Computed values

* Cs2CuCmCl6 [Fm-3m, cubic]: r2SCAN+rVV10 minimum copper–chlorine bond distance d_min 2.52 angstrom, closest curium–chlorine separation 2.69 angstrom, minimum cesium–chlorine bond distance d_min 3.69 angstrom
* CuGa2Sc3 [P4/mmm, tetragonal]: r2SCAN meta-GGA minimum scandium–copper bond distance d_min 2.80 angstrom, minimum scandium–gallium bond distance d_min 2.89 angstrom
* FrIF4 [I4/mcm]: r2SCAN meta-GGA minimum iodine–fluorine bond distance d_min 2.04 angstrom, minimum francium–fluorine bond distance d_min 3.15 angstrom
* Ca3Ge4Ni2 [C2/m, monoclinic]: r2SCAN meta-GGA minimum nickel–germanium bond distance d_min 2.33 angstrom, minimum calcium–germanium bond distance d_min 3.04 angstrom
* BaLiSe3U [P21/m, monoclinic]: r2SCAN+rVV10 minimum lithium–selenium bond distance d_min 2.53 angstrom, minimum uranium–selenium bond distance d_min 2.92 angstrom, minimum barium–selenium bond distance d_min 3.30 angstrom
* Cu3H2Mo2O10 [P21/c, monoclinic]: r2SCAN+U minimum oxygen–hydrogen bond distance d_min 0.98 angstrom, minimum molybdenum–oxygen bond distance d_min 1.75 angstrom, minimum copper–oxygen bond distance d_min 1.93 angstrom
* Ni4Sc3Sn2 [P-3m1, trigonal]: r2SCAN meta-GGA Ni–Ni nearest-neighbor distance 2.59 angstrom, minimum nickel–tin bond distance d_min 2.60 angstrom, minimum scandium–nickel bond distance d_min 2.61 angstrom
* Cu2O4RaSr [P4/mmm, tetragonal]: r2SCAN+U minimum copper–oxygen bond distance d_min 1.98 angstrom, minimum strontium–oxygen bond distance d_min 2.60 angstrom, minimum radium–oxygen bond distance d_min 2.84 angstrom
* Co3Fe5 [P4/mmm, tetragonal]: r2SCAN meta-GGA minimum iron–cobalt bond distance d_min 2.45 angstrom
* Co6FeZn [P-6m2, hexagonal]: r2SCAN meta-GGA Co–Co nearest-neighbor distance 2.47 angstrom, minimum cobalt–zinc bond distance d_min 2.50 angstrom, minimum iron–cobalt bond distance d_min 2.50 angstrom
* Ge3Mg2Ni4Zn [P-4m2, tetragonal]: r2SCAN meta-GGA minimum nickel–germanium bond distance d_min 2.27 angstrom, minimum nickel–zinc bond distance d_min 2.42 angstrom, minimum magnesium–nickel bond distance d_min 2.82 angstrom
* SrCuCr2O8 [P-1]: r2SCAN meta-GGA minimum chromium–oxygen bond distance d_min 1.62 angstrom, minimum copper–oxygen bond distance d_min 1.94 angstrom, minimum strontium–oxygen bond distance d_min 2.74 angstrom
* IO6Sc2 [P42/mnm, tetragonal]: r2SCAN meta-GGA minimum iodine–oxygen bond distance d_min 1.99 angstrom, minimum scandium–oxygen bond distance d_min 2.10 angstrom
* Rh3Sc2Zn2 [C2/m, monoclinic]: r2SCAN meta-GGA minimum rhodium–zinc bond distance d_min 2.55 angstrom, minimum scandium–rhodium bond distance d_min 2.67 angstrom
* EuMn2O3 [P-3m1, trigonal]: r2SCAN+U minimum manganese–oxygen bond distance d_min 2.26 angstrom, minimum europium–oxygen bond distance d_min 2.45 angstrom
* AgLa4Rh [C2/c, monoclinic]: r2SCAN meta-GGA minimum lanthanum–rhodium bond distance d_min 2.79 angstrom, minimum lanthanum–silver bond distance d_min 3.24 angstrom